DFT results

Mo$_{5}$SiB$_{2}$ (I4/mcm), DFT-r2SCAN optimised crystal structure
functional: PBEsol + Boltzmann transport with a constant mean free path
remark: the same calculation in r2SCAN missed its lab check
ordinary Hall effect (OHE) coefficient in a weak a-axis magnetic field at 295 K (negative for electrons): -0.555 ×10⁻¹⁰ m³/C
ordinary weak-field Hall coefficient at 295 K with the field along the c axis (negative for electron-like carriers): -0.491 ×10⁻¹⁰ m³/C
295 K ordinary Hall coeff. (low field, avg. over directions, − for electrons, + for holes): -0.533 ×10⁻¹⁰ m³/C

Sc3Ni4Ge4 (Immm), r2SCAN structure, axes a < b < c
functional: r²SCAN + Boltzmann transport with a constant relaxation time
remark: this method missed its lab check on Hall coefficients for a constant mean free path
ordinary Hall effect (OHE) coefficient in a weak a-axis magnetic field at 295 K (negative for electrons): 3.06 ×10⁻¹⁰ m³/C
ordinary Hall effect (OHE) coefficient in a weak b-axis magnetic field at 295 K (negative for electrons): 2.26 ×10⁻¹⁰ m³/C
ordinary weak-field Hall coefficient at 295 K with the field along the c axis (negative for electron-like carriers): 1.53 ×10⁻¹⁰ m³/C
295 K ordinary Hall coeff. (low field, avg. over directions, − for electrons, + for holes): 2.28 ×10⁻¹⁰ m³/C